Computed values

Ru₂VTa₃ (Cmmm); r²SCAN; magnetic moment: 0.00 μB/atom
BeMgSi₂P₄(100) surface (I4̄); r²SCAN; E_surf: 0.96 J m-2
BiLa₃O₆ (P2₁/c); r²SCAN; bulk modulus B_0: 81 GPa
Ru₄TaSc₃ (Im3̄m); r²SCAN; magnetic moment: 0.00 μB/atom
MnCu₄Te₄ (I4̄2m); r²SCAN; ρ: 6.48 g cm⁻³; ΔE vs. competing phases: 18 meV atom⁻¹; cohesive energy (E_coh): 3.28 eV atom⁻¹; DOS(E_F): 0.47 per eV per atom
RuGa2 (Fddd); r²SCAN+rVV10; bulk modulus B_0: 186 GPa
CrAl3 (Pm-3m), element: Al; r²SCAN; avg. screening shift (Al 2p3/2): 0.18 eV
LiGe2N3 (Cmc21), (110) surface; r²SCAN+rVV10; E_surf: 1.71 J m-2
Mn₂Ge (Fmmm); r²SCAN; formation energy per atom: -0.08 eV atom⁻¹
AlCu₂S₃ (Cc); HSE; formation energy per atom: -0.68 eV atom⁻¹
δ-TaN; r²SCAN+rVV10; ρ: 15.34 g cm⁻³; ΔE vs. competing phases: 384 meV atom⁻¹; cohesive energy (E_coh): 7.62 eV atom⁻¹; DOS(E_F): 0.36 per eV per atom [measured: density 15.6 g/cm³ (δ, fcc); TaN (hexagonal, P-62m): cohesive energy 7.8 eV per atom (atomization enthalpy at 298 K, thermochemical cycle)]
ordered ZnTe₀.₅S₀.₅ (Cm); r²SCAN+rVV10; ρ: 5.14 g cm⁻³; ΔE vs. competing phases: 49 meV atom⁻¹; cohesive energy (E_coh): 2.92 eV atom⁻¹